compound, space group, method, remark, top zone-centre optical mode [cm⁻¹]
CaIn2, #194, DFT-r2SCAN, without LO-TO splitting, 192
CaAl2S4, #62, DFT-r2SCAN, without LO-TO splitting, 496
Ag2TiF6, #162, DFT-r2SCAN, has imaginary modes; without LO-TO splitting, 596
Ba4Ir3NbO12, #166, DFT-r2SCAN, without LO-TO splitting, 792
Ba3In2As4, #12, r2SCAN+rVV10, without LO-TO splitting, 221
Ca2Ag3TaO6, #12, DFT-r2SCAN, without LO-TO splitting, 743
CsBiZnTe3, #63, r2SCAN+rVV10, without LO-TO splitting, 185
Mg3In2S6, #156, r2SCAN+rVV10, has imaginary modes; without LO-TO splitting, 419
12R-Rb2LiFeF6, #166, r2SCAN+U, without LO-TO splitting, 550
Sr2Ca2Bi2S, #139, r2SCAN+rVV10, without LO-TO splitting, 403
Na6P4O10·4H2O, #2, DFT-r2SCAN, without LO-TO splitting, 3584
Ga2Al2As2O9, #55, DFT-r2SCAN, without LO-TO splitting, 933